First-principles data

We ran PET-OMAD-S (machine-learned potential) on Ba2BiBr [R-3m, no. 166] (on the lattice of Ba2BiI) and found that its Hill shear modulus is 8.66 GPa, its modulus of elasticity (Hill average) is 21.24 GPa, its elastic stiffness coefficient c11 is 30.75 GPa, its elastic stiffness coefficient c12 is 10.93 GPa, its elastic stiffness coefficient c13 is 6.48 GPa and its elastic stiffness coefficient c33 is 15.57 GPa. When Co3Ni5 [Pmm2, no. 25] is calculated with EAM (force field), the Hill shear modulus is 71.40 GPa, the modulus of elasticity (Hill average) is 187.9 GPa, the ν_VRH is 0.316, the aggregate compressional wave velocity VP is 5.476 km/s, the polycrystalline transverse sound velocity is 2.840 km/s and the Debye temperature from elastic wave velocities is 425.2 K. When Ni2Se3 [P21/m, no. 11] is calculated with MACE-MPA-0 (machine-learned potential), the Hill shear modulus is 22.77 GPa, the modulus of elasticity (Hill average) is 60.75 GPa, the ν_VRH is 0.334, the aggregate compressional wave velocity VP is 3.739 km/s, the polycrystalline transverse sound velocity is 1.866 km/s and the Debye temperature from elastic wave velocities is 237.8 K. We ran LDA on TlSbF6 [R-3m] (started as R-3m) and found that its Hill shear modulus is 11.17 GPa, its modulus of elasticity (Hill average) is 30.41 GPa, its elastic stiffness coefficient c11 is 65.79 GPa, its elastic stiffness coefficient c12 is 30.53 GPa and its elastic stiffness coefficient c13 is 17.47 GPa. When Pb2S2SeZn [C2, no. 5] is calculated with PET-OMAD-S (machine-learned potential), the Hill shear modulus is 23.00 GPa, the modulus of elasticity (Hill average) is 59.38 GPa, the ν_VRH is 0.291, the aggregate compressional wave velocity VP is 3.311 km/s, the polycrystalline transverse sound velocity is 1.798 km/s and the Debye temperature from elastic wave velocities is 206.4 K. When C4Cl3CoO4Pb [R3, no. 146] is calculated with rVV10, the Hill shear modulus is 4.57 GPa, the modulus of elasticity (Hill average) is 11.99 GPa, the elastic stiffness coefficient c11 is 16.52 GPa, the elastic stiffness coefficient c12 is 8.21 GPa and the elastic stiffness coefficient c13 is 5.37 GPa. We ran PET-OMAD-S (machine-learned potential) on Al2InN2P [P3m1, no. 156] and found that its Hill shear modulus is 48.27 GPa, its modulus of elasticity (Hill average) is 127.7 GPa, its elastic stiffness coefficient c11 is 178.1 GPa, its elastic stiffness coefficient c12 is 84.46 GPa, its elastic stiffness coefficient c13 is 78.29 GPa and its elastic stiffness coefficient c33 is 255.4 GPa. We ran PET-OMat-S (machine-learned potential) on Cr5Ge3C [P63/mcm] and found that its Hill shear modulus is 92.99 GPa, its modulus of elasticity (Hill average) is 230.6 GPa, its elastic stiffness coefficient c11 is 286.5 GPa, its elastic stiffness coefficient c12 is 109.6 GPa, its elastic stiffness coefficient c13 is 73.81 GPa and its elastic stiffness coefficient c33 is 249.5 GPa. When AlGaNi6Si4 [P6/mmm, no. 191] is calculated with PET-OMat-S (machine-learned potential), the Hill shear modulus is 90.11 GPa, the modulus of elasticity (Hill average) is 226.9 GPa, the elastic stiffness coefficient c11 is 274.3 GPa, the elastic stiffness coefficient c12 is 100.1 GPa, the elastic stiffness coefficient c13 is 80.33 GPa and the elastic stiffness coefficient c33 is 346.4 GPa. When Ge2SSn4Te5 [P3m1, no. 156] is calculated with MACE-MPA-0 (machine-learned potential), the Hill shear modulus is 7.55 GPa, the modulus of elasticity (Hill average) is 20.37 GPa, the elastic stiffness coefficient c11 is 56.17 GPa, the elastic stiffness coefficient c12 is 20.67 GPa, the elastic stiffness coefficient c13 is 17.03 GPa and the elastic stiffness coefficient c33 is 18.36 GPa. We ran SevenNet-0 (machine-learned potential) on HfO10VZr3 [R3m, no. 160] and found that its Hill shear modulus is 86.60 GPa, its modulus of elasticity (Hill average) is 230.1 GPa, its elastic stiffness coefficient c11 is 341.4 GPa, its elastic stiffness coefficient c12 is 162.2 GPa, its elastic stiffness coefficient c13 is 178.0 GPa and its elastic stiffness coefficient c33 is 293.0 GPa. When AsBaCaH [P63mc, no. 186] (on the lattice of BaCaPH) is calculated with GGA-PBEsol, the Hill shear modulus is 17.16 GPa, the modulus of elasticity (Hill average) is 45.16 GPa, the elastic stiffness coefficient c11 is 72.83 GPa, the elastic stiffness coefficient c12 is 34.01 GPa and the elastic stiffness coefficient c13 is 33.61 GPa. When Ag2IrNi [I4/mmm, no. 139] is calculated with PET-OMat-S (machine-learned potential), the Hill shear modulus is 25.37 GPa, the modulus of elasticity (Hill average) is 72.14 GPa, the elastic stiffness coefficient c11 is 176.2 GPa, the elastic stiffness coefficient c12 is 173.9 GPa, the elastic stiffness coefficient c13 is 124.4 GPa and the elastic stiffness coefficient c33 is 187.6 GPa. When HgMg3S4 [R3m, no. 160] is calculated with PET-OMat-S (machine-learned potential), the Hill shear modulus is 18.21 GPa, the modulus of elasticity (Hill average) is 49.05 GPa, the elastic stiffness coefficient c11 is 83.09 GPa, the elastic stiffness coefficient c12 is 41.25 GPa, the elastic stiffness coefficient c13 is 35.98 GPa and the elastic stiffness coefficient c33 is 87.42 GPa. When CoNiPt2Sc4 [R-3m, no. 166] is calculated with PET-OMat-S (machine-learned potential), the Hill shear modulus is 36.71 GPa, the modulus of elasticity (Hill average) is 100.1 GPa, the elastic stiffness coefficient c11 is 182.4 GPa, the elastic stiffness coefficient c12 is 97.46 GPa, the elastic stiffness coefficient c13 is 85.67 GPa and the elastic stiffness coefficient c33 is 195.1 GPa. We ran GGA-PBEsol on Mg4SeTe4Zn [Cm, no. 8] and found that its Hill shear modulus is 13.88 GPa, its modulus of elasticity (Hill average) is 37.37 GPa, its ν_VRH is 0.346, its aggregate compressional wave velocity VP is 3.808 km/s and its polycrystalline transverse sound velocity is 1.847 km/s.